Simulation summary

At the transition-state theory on r2SCAN+rVV10 level, the reaction B-O + H2 → B-H + H-O of one molecule with one B-O bond in BSG dielectric containing four boron atoms per 15 silicon atoms (represented by Si30B8O72) (at one 1.37 Å bond between the attacked B (bonded to 3 O) and the leaving O (bonded to 1 B and 1 Si, bond angle 125°), selected for its low transition state) (remark: not checked against measurements; the glass is a bond-switching model; may be several orders of magnitude too high; the attacked bond doesn't fully break; no tunnelling or back reaction) shows a log₁₀ of the elementary-step rate constant in s⁻¹ once the molecule has reached the bond, at 25 °C of -22.3 and a log10 per-bond rate (s⁻¹, equilibrated with 1 bar of gas, 25 °C) of -25.8.
At the r2SCAN+rVV10 level, the band of the in-plane vibration of H bonded to three Ru (mixed with the up-and-down vibration of H bonded to three Ru; the higher in wavenumber of 2 such; 3 modes per cell) at the reacting site after the step SiH3* → SiH2* + H* (earlier: SiH4 dissociates at its bond to H) on adsorbate-free Ru(0001) (simulation cell of 1.0 nm²) (remark: not checked against measurements; other bonds also changed, which the equation doesn't show; the product may have lower forms) shows an IIR per cell (E ⊥ surface) of 1.6 km/mol.
According to DFT-r2SCAN, an O atom (bonded to 3 In and 1 Zn; 3.95 Å from the defect) at an O vacancy holding one H (charge -1; as H on metal; the missing O was bonded to 4 In; nearest metals In at 1.9 Å, In at 2.0 Å, In at 2.3 Å, In at 2.9 Å and Zn at 3.7 Å) in amorphous In-Zn oxide (In:Zn = 5:1) (remark: not checked against measurements; a learned potential made the glass; it may ionize in a larger cell; metals trap two of the electrons, and in HSE06 such forms are almost never as stable as charge +1; without the cell's charged background, about 0.2 eV higher per unit of positive charge; with the core hole its sign may differ) has an O 1s binding energy shift in the initial-state approximation, relative to the O mean in the pristine film of -0.28 eV and an initial-state O 1s core-level binding energy shift relative to the same atom in the defect-free structure of 0.00 eV.
At the r2SCAN on r2SCAN+rVV10 geometries level, a C atom (in a molecule with no bond to the surface; bonded to O and Co; one of 2 alike) of intact adsorbed CoCp(CO)2 on amorphous InGaZnO4 with 6.9 OH groups/nm² (adsorbate coverage of 0.86 per nm²) (remark: one small patch, and a learned potential made the glass; the surface is metastable, as it has a lower form) shows a ground-state QTAIM charge of C of 0.98 e.
According to DFT-HSE06, a molybdenum-on-gallium substitution in wurtzite gallium mononitride (charge +1, spin 1, about C3v symmetry, nucleus: Ga with 4 N at 1.93 to 1.99 Å, 3.17 Å from the atom with the most spin, mean of 3 alike) has a ⁶⁹Ga quadrupolar coupling constant CQ of 16.3 MHz, a η_EFG of 0.49, a net spin within the atom's Voronoi cell of 0.011 electrons, a s-orbital spin population in the atom's PAW sphere of 0.005 electrons, a spin-up minus spin-down p occupation in the atom's PAW sphere of 0.007 electrons and a d-projected spin magnetization within the atom's PAW sphere of 0.001 electrons.
At the r2SCAN ΔSCF level, an O atom (neighbours Ga at 1.79 Å (which has 4 O), Ga at 1.89 Å (5 O), In at 2.13 Å (6 O); 3.44 Å from the defect) at an O vacancy holding two H (charge 0; as two H on metals; the missing O was bonded to 1 In, 2 Ga and 1 Zn; nearest metals Ga at 1.7 Å, Zn at 1.8 Å, In at 2.2 Å, Ga at 3.1 Å and In at 3.7 Å) in a-InGaZnO (In:Ga:Zn = 2:1:1) (remark: not checked against measurements; a learned potential made the glass) shows a core-electron binding energy shift ΔCEBE of O 1s from the O mean in the defect-free film of -0.28 eV.
At the r2SCAN ΔSCF level, an O atom (neighbours Zn at 1.89 Å (which has 4 O), Zn at 1.94 Å (4 O), Zn at 1.96 Å (3 O), Zn at 2.04 Å (5 O); 2.79 Å from the defect) at interstitial H (charge -1; as H on metal; nearest metals Zn at 1.7 Å, Zn at 1.7 Å, Zn at 2.9 Å, Zn at 3.1 Å and Zn at 3.2 Å) in amorphous indium zinc oxide with an atomic In:Zn ratio of 1:5 (remark: not checked against measurements; a learned potential made the glass; usually not the lowest form at this charge; without the cell's charged background, about 0.2 eV higher per unit of positive charge) shows a core-electron binding energy shift ΔCEBE of O 1s from the O mean in the defect-free film of -0.28 eV.
At the r2SCAN on HSE06 geometries level, a nitrogen-on-oxygen substitution neighboring a zinc-on-aluminum substitution in corundum (aluminum(III) oxide) (charge +1, spin 1/2, about C1 symmetry, nucleus: Al with 5 O at 1.85 to 1.96 Å and 1 N at 1.94 Å, 1.94 Å from the atom with the most spin) (remark: this charge is never the stable one; the isotropic part lacks core polarization) shows a ²⁷Al Fermi contact coupling A_iso of -16.0 MHz and a b(²⁷Al) = (A∥ − A_iso)/2 of 1.77 MHz.
According to r2SCAN + harmonic transition-state theory, interstitial oxygen diffusion in TaN (tantalum(III) nitride) (#189) (path through substitutional O formed by N kick-out, along the minimum-D direction [001]) (remark: not checked against measurements; a lower path may have been missed) has a log₁₀[D(100 °C)/(m² s⁻¹)] of -72.4, a log₁₀[D(400 °C)/(m² s⁻¹)] of -42.5, a log₁₀[D(800 °C)/(m² s⁻¹)] of -28.6, an activation energy for diffusion from the Arrhenius slope at 400 °C of 4.98 eV and a log₁₀ of the diffusivity prefactor in m²/s at 400 °C of -5.2.
At the RPBE on r2SCAN+rVV10 geometries level, ferroelectric t-BaTiO3(001) (P4mm) between (001)-oriented platinum plates with no voltage across them (film of 17 cation planes ending in BaO, fcc Pt taking the film's in-plane lattice, abrupt single-domain model, one complete Sr layer replacing the outermost cations at the top interface, top interface at the head of P) (remark: the same calculation in HSE06 missed its lab check) shows a Schottky barrier for electrons ΦBn (P away from the contact) of 0.58 eV, a conduction-band offset from the electrode Fermi level (P toward the interface) of 0.46 eV, a hole barrier height for polarization directed away from the interface of 1.32 eV and a hole barrier height for polarization directed toward the interface of 1.44 eV.
At the RPBE on r2SCAN geometries level, La migration by the vacancy mechanism in NiSi (Pnma) (on Si's site, paired with a vacancy of Si, axes b < a < c, rich limits set by the pure elements or spontaneous vacancies, ignoring other compounds) (remark: the same calculation in r2SCAN missed its lab check; may not be converged with the cell's size; an upper bound; diffusion in real samples may be far faster) shows an activation energy of diffusion with equilibrium vacancies, Ni-rich of 0.22 eV and an activation energy of diffusion with equilibrium vacancies, Si-rich of 1.15 eV.
At the HSE06 on r2SCAN geometries level, a Zn atom (bonded to 4 O; 2.60 Å from the defect) at an O vacancy holding one H (charge -1; as H on metal; the missing O was bonded to 2 In and 2 Zn; nearest metals Zn at 1.9 Å, In at 1.9 Å, Zn at 2.1 Å, In at 2.4 Å and Zn at 2.7 Å) in amorphous In-Zn oxide (In:Zn = 1:3) (remark: such values missed their lab check; a learned potential made the glass; it may ionize in a larger cell; metals trap two of the electrons, and in HSE06 such forms are almost never as stable as charge +1) shows a ⁶⁷Zn C_Q of -16.6 MHz.
At the DFT-HSE06 level, a palladium-on-hafnium substitution in monoclinic hafnium(IV) oxide (charge -3, spin 1/2, about C1 symmetry, nucleus: Pd with 4 O at 2.09 to 2.26 Å, part of the defect and with the most spin) shows a net spin within the atom's Voronoi cell of 0.770 electrons, a s-orbital spin population in the atom's PAW sphere of -0.002 electrons and a d-projected spin magnetization within the atom's PAW sphere of 0.773 electrons.
At the RPBE//rev-vdW-DF2 level, Ir(CH2CHCH2)(CO)3(ads) on NH-precovered Ir(211) with a NH areal density of 7.7 × 10^14 cm⁻² (A = 1.82 nm²) (remark: the same calculation in rev-vdW-DF2 missed its lab check on clean surfaces; an adsorbed state may be short-lived; it may split as it lands) shows an Ead (negative = bound) of -0.19 eV and a ΔE_ads relative to the clean surface (positive = weaker adsorption) of 1.53 eV.
According to dielectric-dependent r2SCAN hybrid on r2SCAN geometries, interstitial V at the perfect 60° dislocation in Si (Fd-3m) (Burgers vector 1/2⟨110⟩, line along ⟨110⟩, glide plane (111), core structure: glide set, with a 5/7 ring and its core atoms paired along the line, one defect per 15.4 Å of line) (remark: the same calculation in r2SCAN missed its lab check) has a defect–dislocation binding energy for q = +1, positive for attraction of 0.37 eV.
At the DD-RSH-CAM level, a zirconium-on-gallium substitution in Ga7AlAs8 (#216) (ordered alloy, 24g Wyckoff site, 4-fold As coordination, average bond length 2.46 Å) (remark: spin-orbit coupling matters here, and is left out; less sure for a partly filled d or f shell; this method missed its lab check) shows a (0/+1) charge transition level above the VBM of 1.14 eV and a (0/+1) charge transition level below the CBM of 0.57 eV.